Simulation summary

Task: estimate the rev-vdW-DF2 result for the band of the Hf-O stretch of OH bonded to Hf (the 3rd highest in wavenumber of 3 such; 2 modes per cell) at the reacting site before the step Hf-O-H* + HfCl4 → Hf-O-HfCl3* + HCl (earlier: HfCl4 binds at O-H and loses Cl as HCl, then H2O replaces the grafted group's Cl with OH, releasing HCl (three times)) on α-cristobalite SiO2(101) with 4.9 single silanols per nm² (1.6 nm² cell).
Answer: d$_{avg}$ of the bonds involved in the stretching mode 2.024 Å

Task: estimate the GGA-PBEsol result for the band of the antisymmetric B-H stretch of BH2 bonded to Si (one mode per cell) at the reacting site after the step BH3(g) → BH2* + H* (at two bonded surface atoms (bare Si and bare Si)) on otherwise hydrogen-covered silicon (110) face (slab model with a cell area of 1.3 nm²) (remark: the product may have lower forms).
Answer: d$_{avg}$ of the bonds involved in the stretching mode 1.204 Å